Simulation summary

MACE-MPA-0 (machine-learned potential) run on rhombohedral TiMg2GeO6 (R3), neutral Ge-on-Mg antisite (Ge_Mg) (site 1 of 2), 40-atom supercell, referenced to the pure elements finished: formation energy = 4.18 eV
PBE0@PBE run on MgCdTe2 (P3m1), (11-20) surface, 4.6 Å film finished: electron affinity = 2.60 eV
DFT (PBEsol) run on anatase IrO2 (I41/amd), neutral H interstitial, 30-atom cell, O-rich finished: formation energy = -0.17 eV
PBE+D3(BJ) run on monoclinic Bi2Sb2S3Te3 (Cm) finished: lattice constant a = 15.09 Å, lattice constant b = 4.068 Å, lattice constant c = 9.120 Å, density = 6.785 g/cm³, mean distance to the nearest neighbour = 2.725 Å, β of the conventional cell = 94.06 °
DFT (PBEsol) run on trigonal Al3Ga3As3SbP2 (P31m) finished: electron effective mass = 0.12 electron masses
hybrid DFT (HSE06) run on trigonal Ga2InPAs2(11-20) surface (P3m1), film thickness 6.1 Å finished: ionization energy = 5.53 eV
DFT (LDA) run on tetragonal GeSiO4(1 1 0) surface (I41md), film thickness 4.3 Å finished: electron affinity = 5.85 eV
SevenNet-l3i5 (machine-learned potential) run on GaAs (I-4m2), Cd substituting for Ga, under -3% of biaxial strain in the (001) plane, 1 in 16 finished: substitution energy = 0.70 eV